Simulation summary

Within GGA-PBEsol, Ga2AlPSb2 in P3m1 (+2% biaxial strain in the (10-10) plane, other dimensions held) is found to have a density of states within about 0.2 eV of the Fermi energy of 0.048 states/eV per atom, a ΔE vs. the undeformed cell of 8.859 meV per atom and a mean biaxial stress (tension positive) of 2.626 GPa.
Within MS1, Ca$_2$PdAuP$_2$ in P$\bar{6}$m2 is found to have a density of states within about 0.2 eV of the Fermi energy of 0.164 states/eV per atom.
Within r²SCAN, V$_2$Ir$_3$Mg in P4/mmm (using the V$_2$Ir$_3$Al cell parameters) is found to have a density of states within about 0.2 eV of the Fermi energy of 0.859 states/eV per atom, an orientationally averaged unscreened plasma frequency of 5.896 eV, a ħω_p,ab of 6.224 eV, a Drude ħω_p (c-axis component) of 5.176 eV, an orientationally averaged ρλ figure of merit of 7.560 10⁻¹⁶ Ω m² and a basal-plane ρλ of 6.525 10⁻¹⁶ Ω m².
Within r²SCAN, TiAu$_2$ in P4/nmm is found to have a density of states within about 0.2 eV of the Fermi energy of 0.434 states/eV per atom, an orientationally averaged unscreened plasma frequency of 4.067 eV, a ħω_p,ab of 4.587 eV, a Drude ħω_p (c-axis component) of 2.744 eV, an orientationally averaged ρλ figure of merit of 15.18 10⁻¹⁶ Ω m² and a basal-plane ρλ of 11.98 10⁻¹⁶ Ω m².